- trigonal AlInNSb (P3m1, No. 156): r2SCAN meta-GGA (remark: without LO-TO splitting) top zone-centre optical mode 675 cm⁻¹
- In3PSb2 (P3m1): PET-MAD-S 1.6 (machine-learned potential) (remark: without LO-TO splitting) top zone-centre optical mode 297 cm⁻¹
- monoclinic AlIn$_2$Sc$_3$N$_6$ (C2/m, No. 12): SevenNet-0+D3(BJ) (machine-learned potential) (remark: without LO-TO splitting) top zone-centre optical mode 667 cm⁻¹
- orthorhombic FeMnP$_2$ (Pmn2$_1$, No. 31): PET-OMat-S (machine-learned potential) (remark: without LO-TO splitting) top zone-centre optical mode 430 cm⁻¹
- trigonal ZnMnSe$_2$ (P$\bar{3}$m1, No. 164): DFT (PBEsol) (remark: without LO-TO splitting) top zone-centre optical mode 204 cm⁻¹
- monoclinic SnGeSiN$_4$ (P2$_1$/m, No. 11): DFT (PBE) (remark: without LO-TO splitting) top zone-centre optical mode 938 cm⁻¹
- monoclinic NbTa$_5$ (P2/m, No. 10): DFT (PBEsol) (remark: without LO-TO splitting) top zone-centre optical mode 175 cm⁻¹
- VNiSi (F-43m): DFT (PBE) (remark: without LO-TO splitting) top zone-centre optical mode 322 cm⁻¹
- monoclinic CdPdHf$_4$ (C2/m, No. 12): PET-MAD-S 1.6 (machine-learned potential) (remark: without LO-TO splitting) top zone-centre optical mode 167 cm⁻¹
- rhombohedral In$_5$P$_2$As$_3$ (R3m, No. 160): DFT (PBE) (remark: without LO-TO splitting) top zone-centre optical mode 306 cm⁻¹
- trigonal cadmium germanium nitride (P3m1, No. 156): PET-OMAD-S (machine-learned potential) (remark: without LO-TO splitting) top zone-centre optical mode 838 cm⁻¹
- orthorhombic NbTiGe$_4$ (F222, No. 22): PET-OMat-S (machine-learned potential) (remark: without LO-TO splitting) top zone-centre optical mode 283 cm⁻¹
- CdGePAs (R3m): SevenNet-l3i5 (machine-learned potential) (remark: without LO-TO splitting) top zone-centre optical mode 334 cm⁻¹
- monoclinic W$_3$S$_4$Se$_2$ (Cm, No. 8): PET-MAD-S 1.6+D3(BJ) (machine-learned potential) (remark: without LO-TO splitting) top zone-centre optical mode 417 cm⁻¹
- orthorhombic titanium orthosilicate (Cmmm, No. 65): DFT-LDA (remark: without LO-TO splitting) top zone-centre optical mode 871 cm⁻¹
- In3Al2P2As3 (Cm): SevenNet-l3i5 (machine-learned potential) (remark: without LO-TO splitting) top zone-centre optical mode 404 cm⁻¹